Simulation summary

Calculations on KAlTe2 (R3) with r2SCAN+rVV10 yield a G of 5 GPa and an elastic modulus (E) of 13 GPa.
Calculations on Zr3Co39Ga38 (P4/m) with DFT-r2SCAN yield a G of 80 GPa and an elastic modulus (E) of 209 GPa.
With DFT-r2SCAN, we obtain for Y5ON4 (I4/m) a G of 123 GPa and an elastic modulus (E) of 298 GPa.
With r2SCAN+U, we obtain for Ba11BiCu6W6O36 (P1) a G of 54 GPa and an elastic modulus (E) of 139 GPa.
Calculations on WCo3Ge4 (R3) with DFT-r2SCAN yield a G of 64 GPa and an elastic modulus (E) of 170 GPa.
With r2SCAN+U, we obtain for CuMoO4-III a G of 54 GPa and an elastic modulus (E) of 138 GPa.
With DFT-r2SCAN, we obtain for ThCoC (P42/mmc) a G of 44 GPa and an elastic modulus (E) of 120 GPa.
With r2SCAN+rVV10, we obtain for chalcopyrite CuGaS2 a G of 39 GPa and an elastic modulus (E) of 102 GPa.